Computed values

At the DFT (PBEsol) level, a (10-11) slab of Ta7Fe6 (R-3m, No. 166) (8.4-Å-thick slab) shows a work function of 4.29 eV. According to HSE06 hybrid DFT, the (100) surface of Ti2TaW2Mo4 (C2/m) (19.1 Å film) has a work function of 4.22 eV.